First-principles data

| crystal | space group | functional | remark | highest phonon wavenumber at q = 0 (without LO–TO splitting) [cm-1] |
|---|---|---|---|---|
| Ge3Si | P-3m1 | GFN1-xTB (tight binding) | without LO-TO splitting | 324 |